Simulation summary

Formula & Symmetry & Case & Functional & Remark & Spin-spin contribution to the zero-field splitting D [MHz] & Magnitude of the transverse zero-field splitting from dipolar spin-spin coupling alone [MHz] \\
\hline
3C-SiC & F-43m & vacancy of Si next to interstitial H, 3C polytype, charge 0, spin 3/2, about C3v symmetry & HSE06 hybrid DFT & such values missed their lab check; a state with opposed spins is lower; not HSE06's ground state; not corrected for spin contamination & 1335 & 0.00 \\